Calculated properties

Within rVV10, an ultrathin sheet of monoclinic ScSbSe₃ (P2₁/m, No. 11) (2 ML) is found to have an electron affinity χ of 4.74 eV.

An ultrathin sheet of rhombohedral hafnium disulfide (HfS₂) (R-3m, No. 166) (1-layer-thick film) was studied in r²SCAN+rVV10, where its electron affinity χ equals 5.06 eV.

A (110)-oriented film of La₃CuO₆ (approximately 10 Å thick, indexed in the ordered unit cell, with S on the outermost O sites) was studied in OFR2, where its electron affinity χ equals 5.02 eV.

Within r²SCAN+SOC, an orthorhombic IrPTe(001) slab (Pbca, No. 61) (film thickness 18.3 Å) is found to have an electron affinity χ of 4.27 eV.

An ultrathin sheet of monoclinic CdSn₂O₂Br₂ (C2/m, No. 12) (1-layer-thick film) was studied in r²SCAN+rVV10, where its electron affinity χ equals 3.27 eV.

Within DFT (r2SCAN), a tetragonal ordered AgCl₀.₅Br₀.₅(110) slab (I-42d, No. 122) (film thickness 8.5 Å) is found to have an electron affinity χ of 4.69 eV.

An ultrathin sheet of monoclinic AuTlBr₄ (C2/m, No. 12) (2 ML) was studied in SG4, where its electron affinity χ equals 5.55 eV.

Within HISS, a (11-20)-oriented film of ordered Mg₀.₅Hg₀.₅I (approximately 8 Å thick, indexed in the ordered unit cell, with Br on the outermost I sites) is found to have an electron affinity χ of 2.91 eV.

Sb_P (site 2 of 5) in a sheet of AsP₅ (sublattice concentration 1/25) was studied in DFT-LDA (remark: doubtful), where its electron affinity χ equals 4.43 eV.

The (001) surface of YAgSe2 (P-421m) (4.3 Å film) was studied in DFT (PBEsol), where its electron affinity χ equals 3.60 eV.

an orthorhombic In₂SnTeO₈(010) slab (Cmmm, No. 65) (film thickness 10.5 Å) was studied in HSE12s+SOC, where its electron affinity χ equals 5.70 eV.

Within HSEsol, a sheet of MoSSe (Pmma) (1 layer) is found to have an electron affinity χ of 3.93 eV.